Computed values

FeTiWO6 (P42nm) | r²SCAN+U | electron density of states mass: 2.6 m_e | effective density of conduction states at 300 K: 1.1e+20 per cm³ | distance to the next conduction band of its spin: 0.05 eV | hole mass: 22 m_e | hole density of states mass: 26 m_e | effective density of valence states at 300 K: 3.3e+21 per cm³
Ag4O2N2S (Pna21) | r²SCAN | electron density of states mass: 0.56 m_e | effective density of conduction states at 300 K: 1.1e+19 per cm³ | distance to the next conduction band: 0.76 eV | hole mass: 1.1 m_e | hole density of states mass: 1.1 m_e | effective density of valence states at 300 K: 3e+19 per cm³
C8H6Br4 (P-1) | r²SCAN+rVV10 | electron density of states mass: 4.8 m_e | effective density of conduction states at 300 K: 2.6e+20 per cm³ | distance to the next conduction band: 0.03 eV | hole mass: 7.0 m_e | hole density of states mass: 7.0 m_e | effective density of valence states at 300 K: 4.6e+20 per cm³
La4Cu6MgS10 (P-1) | r²SCAN | electron density of states mass: 2.3 m_e | effective density of conduction states at 300 K: 9e+19 per cm³ | distance to the next conduction band: 0.13 eV | hole mass: 1.5 m_e | hole density of states mass: 1.5 m_e | effective density of valence states at 300 K: 4.4e+19 per cm³
CsKNaBi (P-3m1) | r²SCAN+rVV10 | electron density of states mass: 0.13 m_e | effective density of conduction states at 300 K: 1.2e+18 per cm³ | distance to the next conduction band: 1.66 eV | hole mass: 2.3 m_e | hole density of states mass: 3.6 m_e | effective density of valence states at 300 K: 1.7e+20 per cm³
C18H16CdN14O2 (P-1) | r²SCAN+rVV10 | electron density of states mass: 8.5 m_e | effective density of conduction states at 300 K: 6.3e+20 per cm³ | distance to the next conduction band: 0.05 eV | hole mass: 7.8 m_e | hole density of states mass: 7.3 m_e | effective density of valence states at 300 K: 5e+20 per cm³
SrPtUO6 (P-31c) | r²SCAN | electron density of states mass: 21 m_e | effective density of conduction states at 300 K: 2.5e+21 per cm³ | distance to the next conduction band: 0.00 eV | hole mass: 2.0 m_e | hole density of states mass: 3.2 m_e | effective density of valence states at 300 K: 1.4e+20 per cm³
C10H10CuN6O6 (P-1) | r²SCAN+rVV10 | electron density of states mass: 12 m_e | effective density of conduction states at 300 K: 1e+21 per cm³ | distance to the next conduction band of its spin: 0.40 eV | distance to the conduction bottom of the other spin: 0.40 eV | hole mass: 48 m_e | hole density of states mass: 12 m_e
CaCrO4·H2O (Pbca) | r²SCAN | electron density of states mass: 14 m_e | effective density of conduction states at 300 K: 1.3e+21 per cm³ | distance to the next conduction band: 0.00 eV | hole mass: 12 m_e | hole density of states mass: 10 m_e | effective density of valence states at 300 K: 8.5e+20 per cm³
PbFe2I8 (C2/m) | r²SCAN+U+rVV10 | electron density of states mass: 8.3 m_e | effective density of conduction states at 300 K: 6e+20 per cm³ | distance to the next conduction band of its spin: 0.00 eV | hole mass: 3.1 m_e | hole density of states mass: 5.2 m_e | effective density of valence states at 300 K: 3e+20 per cm³
langasite-type Sr3Fe3SbSi2O14 | r²SCAN+U | electron density of states mass: 6.6 m_e | effective density of conduction states at 300 K: 4.3e+20 per cm³ | distance to the next conduction band of its spin: 0.08 eV | distance to the conduction bottom of the other spin: 0.16 eV | hole mass: 4.7 m_e | hole density of states mass: 2.5 m_e
Rb3CrV2O8 (P-3m1) | r²SCAN+U | electron density of states mass: 5.2 m_e | effective density of conduction states at 300 K: 3e+20 per cm³ | distance to the next conduction band of its spin: 0.00 eV | hole mass: 4.1 m_e | hole density of states mass: 8.6 m_e | effective density of valence states at 300 K: 6.4e+20 per cm³
GaAl3P4 (P-43m) | r²SCAN | electron density of states mass: 1.3 m_e | effective density of conduction states at 300 K: 3.7e+19 per cm³ | distance to the next conduction band: 0.00 eV | hole mass: 0.56 m_e | hole density of states mass: 2.2 m_e | effective density of valence states at 300 K: 8.2e+19 per cm³
YFeSbO6 (P312) | r²SCAN+U | electron density of states mass: 3.2 m_e | effective density of conduction states at 300 K: 1.5e+20 per cm³ | distance to the next conduction band of its spin: 4.04 eV | distance to the conduction bottom of the other spin: 1.30 eV | hole mass: 3.0 m_e | hole density of states mass: 2.1 m_e
Ra2CrPuO6 (Fm-3m) | r²SCAN+U | electron density of states mass: 22 m_e | effective density of conduction states at 300 K: 2.6e+21 per cm³ | distance to the next conduction band of its spin: 0.50 eV | distance to the conduction bottom of the other spin: 0.35 eV | hole mass: 2.7 m_e | hole density of states mass: 7.3 m_e
CsGdMo2O8 (P2/c) | r²SCAN | electron density of states mass: 3.7 m_e | effective density of conduction states at 300 K: 1.8e+20 per cm³ | distance to the next conduction band of its spin: 0.09 eV | hole mass: 4.0 m_e | hole density of states mass: 6.2 m_e | effective density of valence states at 300 K: 3.9e+20 per cm³
Li3In3CrCl8 (C2/m) | r²SCAN+U | electron density of states mass: 0.38 m_e | effective density of conduction states at 300 K: 5.9e+18 per cm³ | distance to the next conduction band of its spin: 0.84 eV | distance to the conduction bottom of the other spin: 0.01 eV | hole mass: 6.5 m_e | hole density of states mass: 3.9 m_e
Cs2ThBrCl5 (I4mm) | r²SCAN+rVV10 | electron density of states mass: 20 m_e | effective density of conduction states at 300 K: 2.2e+21 per cm³ | distance to the next conduction band: 0.21 eV | hole mass: 2.3 m_e | hole density of states mass: 4.5 m_e | effective density of valence states at 300 K: 2.4e+20 per cm³
Cs2RbNp3O12 (R-3m) | r²SCAN | electron density of states mass: 19 m_e | effective density of conduction states at 300 K: 2.1e+21 per cm³ | distance to the next conduction band: 0.01 eV | hole mass: 5.3 m_e | hole density of states mass: 4.8 m_e | effective density of valence states at 300 K: 2.7e+20 per cm³
Pd2ZrO6 (P-31m) | r²SCAN | electron density of states mass: 4.8 m_e | effective density of conduction states at 300 K: 2.6e+20 per cm³ | distance to the next conduction band: 0.00 eV | hole mass: 3.0 m_e | hole density of states mass: 6.7 m_e | effective density of valence states at 300 K: 4.3e+20 per cm³
CuMgF6 (P312) | r²SCAN | electron density of states mass: 8.8 m_e | effective density of conduction states at 300 K: 6.5e+20 per cm³ | distance to the conduction bottom of the other spin: 0.60 eV | hole mass: 3.9 m_e | hole density of states mass: 5.4 m_e | effective density of valence states at 300 K: 3.2e+20 per cm³
TlYCdCl6 (P-31c) | r²SCAN+rVV10 | electron density of states mass: 0.82 m_e | effective density of conduction states at 300 K: 1.9e+19 per cm³ | distance to the next conduction band: 0.07 eV | hole mass: 1.4 m_e | hole density of states mass: 2.8 m_e | effective density of valence states at 300 K: 1.2e+20 per cm³
Sr3NiRu2O9 (P-3m1) | r²SCAN+U | electron density of states mass: 11 m_e | effective density of conduction states at 300 K: 9e+20 per cm³ | distance to the next conduction band of its spin: 0.01 eV | hole mass: 3.8 m_e | hole density of states mass: 14 m_e | effective density of valence states at 300 K: 1.3e+21 per cm³
Li2AlH5 (Cmcm) | r²SCAN | electron density of states mass: 0.90 m_e | effective density of conduction states at 300 K: 2.1e+19 per cm³ | distance to the next conduction band: 1.23 eV | hole mass: 1.4 m_e | hole density of states mass: 2.1 m_e | effective density of valence states at 300 K: 7.4e+19 per cm³
Na3LiNp2S6 (C2/m) | r²SCAN | electron density of states mass: 11 m_e | effective density of conduction states at 300 K: 9.2e+20 per cm³ | distance to the next conduction band of its spin: 0.02 eV | hole mass: 13 m_e | hole density of states mass: 13 m_e | effective density of valence states at 300 K: 1.1e+21 per cm³
Ba2Cu2TeSeF2 (P4mm) | r²SCAN | electron density of states mass: 0.47 m_e | effective density of conduction states at 300 K: 8.1e+18 per cm³ | distance to the next conduction band: 0.42 eV | hole mass: 0.85 m_e | hole density of states mass: 3.2 m_e | effective density of valence states at 300 K: 1.5e+20 per cm³
Li2CaCeBr8 (P-1) | r²SCAN+rVV10 | electron density of states mass: 34 m_e | effective density of conduction states at 300 K: 5e+21 per cm³ | distance to the next conduction band: 0.11 eV | hole mass: 4.4 m_e | hole density of states mass: 7.6 m_e | effective density of valence states at 300 K: 5.3e+20 per cm³
KYb(C2O4)2·4H2O (C2/c) | r²SCAN+rVV10 | electron density of states mass: 22 m_e | effective density of conduction states at 300 K: 2.6e+21 per cm³ | distance to the next conduction band of its spin: 2.74 eV | hole mass: 10 m_e | hole density of states mass: 8.8 m_e | effective density of valence states at 300 K: 6.6e+20 per cm³
Tl2NpBr2Cl4 (C2/m) | r²SCAN+rVV10 | electron density of states mass: 11 m_e | effective density of conduction states at 300 K: 8.8e+20 per cm³ | distance to the next conduction band of its spin: 0.01 eV | hole mass: 10 m_e | hole density of states mass: 7.0 m_e | effective density of valence states at 300 K: 4.7e+20 per cm³
Cs2CuMnBr6 (P4/nmm) | r²SCAN+U+rVV10 | electron density of states mass: 2.4 m_e | effective density of conduction states at 300 K: 9.3e+19 per cm³ | distance to the next conduction band of its spin: 0.00 eV | distance to the conduction bottom of the other spin: 2.58 eV | hole mass: 0.73 m_e | hole density of states mass: 1.2 m_e
CaMgSnAs2 (Cmc21) | r²SCAN+rVV10 | electron density of states mass: 0.94 m_e | effective density of conduction states at 300 K: 2.3e+19 per cm³ | distance to the next conduction band: 0.00 eV | hole mass: 0.66 m_e | hole density of states mass: 1.1 m_e | effective density of valence states at 300 K: 2.8e+19 per cm³
Ca6HfO8 (Fm-3m) | r²SCAN | electron density of states mass: 1.7 m_e | effective density of conduction states at 300 K: 5.4e+19 per cm³ | distance to the next conduction band: 0.00 eV | hole mass: 3.8 m_e | hole density of states mass: 8.5 m_e | effective density of valence states at 300 K: 6.2e+20 per cm³